Calculated properties

Within vdW-DF-C09, LaLuO3 (#156) is found to have a hole mass (harmonic mean over directions) of 1.078 m_e.
Mn2SnGe (#107) ((001) biaxial strain, ε = +3%) was studied in r2SCAN, where its lattice constant a equals 2.962 Å, its lattice constant c equals 14.10 Å, its density equals 8.088 g/cm³, its mean distance to the nearest neighbour equals 2.532 Å, its shortest distance from Mn to its first shell of neighbours equals 2.480 Å and its longest distance from Mn to its first shell of neighbours equals 2.962 Å.
NbGa (#62) was studied in HSE06, where its bulk modulus equals 171 GPa.
Within HSE06+BSE, SnGeO4 (#82) is found to have a binding energy of the lowest direct exciton of 1.189 eV, an energy of the lowest bright exciton of 3.738 eV and a refractive index at 589 nm with excitons of 1.788.
Within HSE06, RbPbCl3 (#148) ((11-20) biaxial strain, ε = +0.8%) is found to have a lattice constant c of 21.58 Å, a density of 3.538 g/cm³, a mean distance to the nearest neighbour of 2.926 Å, a shortest distance from Rb to its first shell of neighbours of 3.267 Å, a longest distance from Rb to its first shell of neighbours of 3.401 Å and a strain normal to the (11-20) plane of -0.990 %.
Within PBEsol, MnV2B4 (#71) is found to have a density of 5.791 g/cm³, a mean distance to the nearest neighbour of 1.930 Å, a lattice constant a of 2.949 Å, a lattice constant b of 2.984 Å, a lattice constant c of 13.04 Å and a mean distance from the V site to its 7 nearest neighbours of 2.208 Å.
Within TASK, C16H14IN3Te2 (P1) is found to have a calculated band gap of 2.5 eV.
LaAs2O4I (#123) was studied in r2SCAN, where its density of states within about 0.2 eV of the Fermi level equals 0.061 states/eV per atom.
Within PET-OMAD-S (machine-learned potential), Pt3Cu2 (R-3m) is found to have an elastic constant C44 of 39.59 GPa, a Poisson's ratio (Hill average) of 0.359, a longitudinal speed of sound in a polycrystal of 4.248 km/s, a transverse speed of sound in a polycrystal of 1.992 km/s and an elastic Debye temperature of 278.6 K.
Within HSE06, Al8C2S7O (#8) is found to have a calculated smallest direct gap of 3.157 eV.
Within r2SCAN, TiRh3 (#194) is found to have an energy of formation of -0.7 eV per atom.
Rb3NiH6 (Fm-3m) was studied in LDA (VWN), where its density of states within about 0.2 eV of the Fermi level equals 0.306 states/eV per atom.
rutile-type RuO2 was studied in SevenNet-l3i5 (machine-learned potential), where its energy of formation equals -1.0 eV per atom. Experimentally, it has a formation enthalpy of -305 kJ/mol, or -1.054 eV/atom.
Within WC, Al4Se4TeS (#25) ((100) biaxial strain, ε = +3%) is found to have a calculated smallest direct gap of 2.116 eV.
Within SevenNet-0 (machine-learned potential), LiAg2 (#227) (remark: without LO-TO splitting) is found to have a top optical phonon of 244 cm⁻¹.
Within r2SCAN, Mg2GaBiO6 (#146) is found to have a volume of 11 Å³ per atom.